Rh(CH3C(O)CHC(CH2)O)(acac) adsorbed on Si-terminated MnP-type RhSi(011) (axes b < a < c), acac: acetylacetonate by rev-vdW-DF2 -> smallest bond length between Rh of the adsorbate and Si of the surface 2.26 Å, shortest adsorbate-surface Rh-Rh bond length 2.60 Å, smallest bond length between C of the adsorbate and Si of the surface 1.98 Å, smallest bond length between O of the adsorbate and Si of the surface 1.72 Å, longest carbon-carbon bond length in the adsorbate 1.50 Å, maximum Rh–O bond distance in the adsorbate 2.30 Å